DFT results

Calculations on K2Na2GeO4 (space group C2/m) with r2SCAN yield an electron effective mass m* of 0.37 m_0.
With AM05+U, we obtain for AgCuCdGeSe2S2 (space group C2) an electron effective mass m* of 0.07 m_0.
Calculations on HfPb2SiO8 (space group I-4m2) with PBEsol yield an electron effective mass m* of 0.22 m_0.
Calculations on Sr6S5Se (space group C2/m) with r2SCAN (remark: doubtful) yield an electron effective mass m* of 0.41 m_0.
With r2SCAN, we obtain for Sr4S3Se (space group Pm-3m) an electron effective mass m* of 0.41 m_0.
Calculations on BaPtWO6 (space group P312) with mBJ (remark: doubtful) yield an electron effective mass m* of 3.06 m_0.
With r2SCAN, we obtain for Li2MgHgSb2 (space group P-4m2) (remark: doubtful) an electron effective mass m* of 0.07 m_0.
Calculations on Sc2ZnO4 (space group R3m) with r2SCAN yield an electron effective mass m* of 0.80 m_0.
Calculations on thallium indium disulfide (space group R3m) with SCAN yield an electron effective mass m* of 0.30 m_0.
Calculations on Be4Zn3CdSe8 (space group P1) with PBEsol yield an electron effective mass m* of 0.16 m_0.
Calculations on KBrCl2 (space group R-3m) with vdW-DF2 yield an electron effective mass m* of 1.16 m_0.
Calculations on Y2ScInN4 (space group Cmmm) with r2SCAN yield an electron effective mass m* of 0.31 m_0.
With PBEsol, we obtain for KAgHfF6 (space group P312) an electron effective mass m* of 0.70 m_0.
Calculations on InAl4P5 (space group I-4) with PBEsol (remark: doubtful) yield an electron effective mass m* of 0.33 m_0.
Calculations on Be3MgS2Se2 (space group R3m) with HSE06 yield an electron effective mass m* of 0.38 m_0.
Calculations on KSrHgBi (space group F-43m) with LDA yield an electron effective mass m* of 0.19 m_0.
With r²SCAN+rVV10, we obtain for InAlS2 (space group Cm) an electron effective mass m* of 0.21 m_0.
Calculations on KRbLaYTe3S (space group Pm) with PBEsol (remark: doubtful) yield an electron effective mass m* of 0.50 m_0.
With AM05, we obtain for K3TaSeTe3 (space group R3m) an electron effective mass m* of 0.98 m_0.
Calculations on Sn2Sb2STe4 (space group P-3m1) with r²SCAN+rVV10 (remark: doubtful: the gap is so narrow that the bands may be inverted) yield an electron effective mass m* of 0.11 m_0.
With PBEsol, we obtain for MgCdSi2SbP3 (space group P1) an electron effective mass m* of 0.32 m_0.
With HSE06, we obtain for Ga7P3As4 (space group R3m) an electron effective mass m* of 0.18 m_0.
Calculations on HfSn2GeO8 (space group Cmmm) with r2SCAN yield an electron effective mass m* of 0.30 m_0.
Calculations on Cu2CdSiSe2Te2 (space group C2) with LDA yield an electron effective mass m* of 0.06 m_0.
Calculations on Bi2OTe2 (space group Cmc21) with revTPSS yield an electron effective mass m* of 0.20 m_0.
Calculations on Ba3SSe2 (space group P-3m1) with PBEsol yield an electron effective mass m* of 0.40 m_0.
With r²SCAN+SOC, we obtain for KInSTe (space group Cc) an electron effective mass m* of 0.32 m_0.
With HSE06, we obtain for TiAuIn (space group F-43m) an electron effective mass m* of 0.53 m_0.
With PBEsol, we obtain for Mg2ZrO4 (space group C2/m) an electron effective mass m* of 0.73 m_0.
Calculations on SrNa6F8 (space group R-3) with r²SCAN+D3(BJ) yield an electron effective mass m* of 0.57 m_0.
Calculations on Na2AcLuSe4 (space group P2/m) with optB86b-vdW (remark: doubtful) yield an electron effective mass m* of 0.49 m_0.
With PBEsol, we obtain for lutetium tantalate (space group C2/m) an electron effective mass m* of 1.01 m_0.